First-principles data

PdIn (space group C2/m) by r2SCAN meta-GGA => shortest distance from Pd to another atom 2.681 Å